First-principles data

orthorhombic InMgSc2 in Cmcm, neutral missing Mg atom, 32-atom supercell
functional: r2SCAN
mean outward displacement of first-shell atoms from the defect site: -0.058 Å
displacement d_max of the most displaced host atom: 0.149 Å

monoclinic Cd3Mg2Se3Te2 in Cm, neutral missing Te atom (next to 1 Cd and 3 Mg), 30-atom supercell
functional: r2SCAN
mean outward displacement of first-shell atoms from the defect site: -0.434 Å
displacement d_max of the most displaced host atom: 1.093 Å

In4AsSb3 in I-42m, neutral As-on-Sb antisite (site 1 of 2), 32-atom cell
functional: r2SCAN
mean outward displacement of first-shell atoms from the defect site: -0.130 Å
displacement d_max of the most displaced host atom: 0.131 Å

orthorhombic Cr2O8TaZr in Cmmm, neutral missing Cr atom, 24-atom supercell
functional: r2SCAN
mean outward displacement of first-shell atoms from the defect site: 0.256 Å
displacement d_max of the most displaced host atom: 0.446 Å

trigonal Al3Mg3RhSi2 in P31m, neutral missing Si atom, 54-atom supercell
functional: r2SCAN
mean outward displacement of first-shell atoms from the defect site: 0.009 Å
displacement d_max of the most displaced host atom: 0.056 Å

hexagonal In3Mg3NiRh2 in P-62m, neutral In on the Mg site, 27-atom supercell
functional: r2SCAN
mean outward displacement of first-shell atoms from the defect site: 0.015 Å
displacement d_max of the most displaced host atom: 0.073 Å

orthorhombic B4Fe5Ni3 in Amm2, neutral missing Fe atom (site 1 of 4), 36-atom supercell
functional: r2SCAN
mean outward displacement of first-shell atoms from the defect site: -0.032 Å
displacement d_max of the most displaced host atom: 0.098 Å

tetragonal In5Se8 in I-4m2, neutral missing Se atom (3-fold site), 26-atom supercell
functional: r2SCAN
mean outward displacement of first-shell atoms from the defect site: 0.404 Å
displacement d_max of the most displaced host atom: 0.673 Å

tetragonal Au2Ge2La in P4/nmm, neutral La on the Au site (5-fold site), 30-atom supercell
functional: r2SCAN
mean outward displacement of first-shell atoms from the defect site: 0.335 Å
displacement d_max of the most displaced host atom: 0.515 Å

tetragonal CuGa2Te4 in P-42m, neutral missing Te atom, 28-atom supercell
functional: r2SCAN
mean outward displacement of first-shell atoms from the defect site: 0.610 Å
displacement d_max of the most displaced host atom: 0.654 Å

InGa2Al4P7 in Imm2, neutral P vacancy (site 6 of 7), 28-atom cell
functional: r2SCAN
mean outward displacement of first-shell atoms from the defect site: -0.220 Å
displacement d_max of the most displaced host atom: 0.405 Å

rhombohedral Cl6LiTiTl2 in R-3, neutral missing Li atom, 40-atom supercell
functional: r2SCAN
mean outward displacement of first-shell atoms from the defect site: 0.045 Å
displacement d_max of the most displaced host atom: 0.180 Å

tetragonal CsKS in P4/nmm, neutral missing K atom, 24-atom supercell
functional: r2SCAN
mean outward displacement of first-shell atoms from the defect site: 0.169 Å
displacement d_max of the most displaced host atom: 0.194 Å

tetragonal Pd12Ti3Y in P4/mmm, neutral missing Ti atom (site 2 of 2), 32-atom supercell
functional: r2SCAN
mean outward displacement of first-shell atoms from the defect site: -0.010 Å
displacement d_max of the most displaced host atom: 0.183 Å

tetragonal Al3CuRu in I4mm, neutral missing Cu atom, 25-atom supercell
functional: r2SCAN
mean outward displacement of first-shell atoms from the defect site: -0.043 Å
displacement d_max of the most displaced host atom: 0.152 Å

trigonal S7TaTeW3 in P3m1, neutral missing S atom (site 7 of 7), 36-atom supercell
functional: r2SCAN+D3(BJ)
mean outward displacement of first-shell atoms from the defect site: 0.194 Å
displacement d_max of the most displaced host atom: 0.462 Å

SnGe13 in Imm2, neutral Sn-on-Ge antisite (site 6 of 7), 28-atom cell
functional: r2SCAN
mean outward displacement of first-shell atoms from the defect site: 0.128 Å
displacement d_max of the most displaced host atom: 0.149 Å

EuHgSnS4 in Ama2, neutral Sn-on-Hg antisite, 28-atom cell
functional: PBEsol
mean outward displacement of first-shell atoms from the defect site: 0.105 Å
displacement d_max of the most displaced host atom: 0.249 Å

CCdTi2 MAX phase, neutral missing Cd atom, 32-atom supercell
functional: r2SCAN
mean outward displacement of first-shell atoms from the defect site: 0.007 Å
displacement d_max of the most displaced host atom: 0.036 Å

monoclinic GeSe3Sn in P2_1/c, neutral missing Ge atom, 40-atom supercell
functional: r2SCAN+rVV10
mean outward displacement of first-shell atoms from the defect site: 0.068 Å
displacement d_max of the most displaced host atom: 1.289 Å

trigonal AlAs2In5N4 in P3m1, neutral missing N atom (site 1 of 4), 36-atom supercell
functional: r2SCAN
mean outward displacement of first-shell atoms from the defect site: -0.147 Å
displacement d_max of the most displaced host atom: 0.715 Å

tetragonal Mg4NiRh in P4/mmm, neutral missing Ni atom, 24-atom supercell
functional: r2SCAN
mean outward displacement of first-shell atoms from the defect site: 0.001 Å
displacement d_max of the most displaced host atom: 0.028 Å

triclinic HgSSe3Zn3 in P1, neutral S on the Se site (next to 1 Hg and 3 Zn), 32-atom supercell
functional: HSE06
mean outward displacement of first-shell atoms from the defect site: -0.086 Å
displacement d_max of the most displaced host atom: 0.096 Å

tetragonal Al4CoRh2 in P4/mmm, neutral Rh on the Co site, 28-atom supercell
functional: r2SCAN
mean outward displacement of first-shell atoms from the defect site: 0.024 Å
displacement d_max of the most displaced host atom: 0.034 Å

hexagonal AlC2MoTi2 in P6_3mc, neutral missing Al atom, 48-atom supercell
functional: r2SCAN
mean outward displacement of first-shell atoms from the defect site: -0.005 Å
displacement d_max of the most displaced host atom: 0.050 Å

monoclinic Au5Ca6Cu in C2/m, neutral Cu on the Au site (site 3 of 3), 36-atom supercell
functional: r2SCAN
mean outward displacement of first-shell atoms from the defect site: -0.001 Å
displacement d_max of the most displaced host atom: 0.052 Å

orthorhombic ordered In0.125Ga0.875Sb in Pmm2, neutral missing Sb atom (site 6 of 6), 32-atom supercell
functional: r2SCAN
mean outward displacement of first-shell atoms from the defect site: -0.192 Å
displacement d_max of the most displaced host atom: 0.505 Å

monoclinic Ga3In2PSb4 in Cm, neutral missing In atom (site 1 of 2), 30-atom supercell
functional: r2SCAN
mean outward displacement of first-shell atoms from the defect site: -0.481 Å
displacement d_max of the most displaced host atom: 0.556 Å

tetragonal La6S8Y in I4/mmm, neutral Y on the La site, 30-atom supercell
functional: r2SCAN
mean outward displacement of first-shell atoms from the defect site: -0.090 Å
displacement d_max of the most displaced host atom: 0.094 Å

tetragonal ordered In4.5Ga0.5Sn in P4/mmm, neutral missing Sn atom, 24-atom supercell
functional: PBEsol
mean outward displacement of first-shell atoms from the defect site: -0.081 Å
displacement d_max of the most displaced host atom: 0.141 Å

rhombohedral H2HfSe in R-3m, neutral missing H atom (10-fold site), 32-atom supercell
functional: r2SCAN+D3(BJ)
mean outward displacement of first-shell atoms from the defect site: -0.072 Å
displacement d_max of the most displaced host atom: 0.144 Å

trigonal Cd4Hg2Se5Te in P3m1, neutral missing Te atom, 48-atom supercell
functional: r2SCAN
mean outward displacement of first-shell atoms from the defect site: -0.316 Å
displacement d_max of the most displaced host atom: 0.653 Å